DFT results

According to DFT (r2SCAN), tetragonal Au9 Mn1 Pd2 [P4/mmm] has a sizes of spin moments (with spin-orbit coupling, Mn) of 4.35 μB and a net spin moment (with spin-orbit coupling) of 4.54 μB per formula unit.
At the r²SCAN+rVV10 level, orthorhombic Ba1 Ca1 Mg1 Sb2 [Cmc2_1] shows an electron density of states mass of 0.42 m_e, an effective density of conduction states at 300 K of 6.9e+18 per cm³, a distance to the next conduction band of 1.26 eV, a hole mass of 0.35 m_e, a hole density of states mass of 0.46 m_e and an effective density of valence states at 300 K of 7.8e+18 per cm³.